Calculated properties

Within MACE-MPA-0 (machine-learned potential), L1₁-ordered PtCu (under 20 GPa) is found to have a mean atomic volume of 12.9 Å³ per atom.

Within PBEsol, GaAlP2 [P-4m2] (+1% biaxial strain in the (001) plane) is found to have a mean atomic volume of 20.5 Å³ per atom.